First-principles data

Crystal & Space group & Method & Remark & Result \\
\hline
Fe5Pt4 & I4/mmm & r2SCAN, from the optical spectrum & - & plasma energy of the free electrons 5.65 eV \\
enargite-type Cu3PSe4 & - & r2SCAN+rVV10 & - & net magnetic moment 0.00 μB/atom \\
ScNbB3 & Cmcm & r2SCAN meta-GGA & - & bulk modulus 230 GPa \\
Cu2SiTe3 & Cc & r2SCAN, on the structure from r2SCANh, of the electrons alone, at long wavelengths & - & refractive index in r2SCAN 3.741; birefringence in r2SCAN 0.376 \\
Zn5Te4S & Imm2 & r2SCAN's bands fitted to HSE06's (with spin-orbit coupling) & - & band gap of the bands used, in HSE06 with spin-orbit coupling 1.76 eV \\
Zn2CoTeO6 & C2/c & r2SCAN+U & - & density 5.97 g/cm³; energy above competing phases -17 meV/atom \\
Ag2Mg2F7 & Fd-3m & r2SCAN meta-GGA & - & largest atomic moment 0.34 μB; magnetisation 0.09 T; size of the spin polarisation at Fermi level 100 %; lead of parallel spins over the best other order 7 meV per magnetic atom \\
KNiGaF6 & P312 & r2SCAN+U & the magnetic order is undecided & net magnetic moment 0.22 μB/atom \\
KY2CuS4 & Cmcm & HSE06 hybrid DFT & - & formation energy -1.87 eV/atom \\
Li2C2 & Immm & r2SCAN with the gap of HSE06, with independent particles & - & film's extinction coefficient k at 248 nm 0.09; film's refractive index n at 248 nm 2.32 \\
ScTi2N3 & P-3m1 & r2SCAN meta-GGA & - & volume 10.0 Å³/atom \\
Sr6CaHf(BO3)6 & R-3 & r2SCANh & - & static dielectric constant 11.4 \\